Simulation summary

Q: What does r²SCAN give for PtCu in P4/mmm?
A: The shear modulus is 64 GPa and the Young's modulus is 176 GPa.

Task: estimate the r²SCAN result for ScRuP in P-62m.
Answer: shear modulus 110 GPa and Young's modulus 276 GPa

Q: What does r2SCAN+rVV10 give for Sr3GaGe3 in C2/m?
A: The shear modulus is 30 GPa and the Young's modulus is 73 GPa.

Task: estimate the r²SCAN result for HfMoGe in Pnma.
Answer: shear modulus 102 GPa and Young's modulus 258 GPa

Task: estimate the r2SCAN+rVV10 result for Ag2CdGeSe2S2 in C2.
Answer: shear modulus 14 GPa and Young's modulus 39 GPa

Task: estimate the r2SCAN+rVV10 result for Sr2Ga in C2/m.
Answer: shear modulus 13 GPa and Young's modulus 31 GPa

Q: What does r2SCAN+rVV10 give for GeMo4S8 in F-43m?
A: The shear modulus is 60 GPa and the Young's modulus is 149 GPa.

Task: estimate the r²SCAN result for SrEuO2 in R-3m.
Answer: shear modulus 63 GPa and Young's modulus 155 GPa

Q: What does r²SCAN give for TaFePd6 in P4/mmm?
A: The shear modulus is 77 GPa and the Young's modulus is 205 GPa.

Q: What does r²SCAN give for Gd3Al5O12 garnet?
A: The shear modulus is 109 GPa and the Young's modulus is 273 GPa.

Q: What does r²SCAN give for TiTa2Fe8Al in R3m?
A: The shear modulus is 105 GPa and the Young's modulus is 261 GPa.

Task: estimate the r²SCAN result for Hf3Ru3GeSb2 in P-62m.
Answer: shear modulus 71 GPa and Young's modulus 188 GPa

Q: What does r²SCAN give for Y4N3 in R-3m?
A: The shear modulus is 64 GPa and the Young's modulus is 161 GPa.

Task: estimate the r2SCAN+D4 result for Sb3TeS2 in P-3m1.
Answer: shear modulus 19 GPa and Young's modulus 48 GPa

Task: estimate the r2SCAN+rVV10 result for Cs15KTa8I48 in F-43m.
Answer: shear modulus 6 GPa and Young's modulus 17 GPa

Task: estimate the r²SCAN result for CaIrF6 in R-3.
Answer: shear modulus 12 GPa and Young's modulus 29 GPa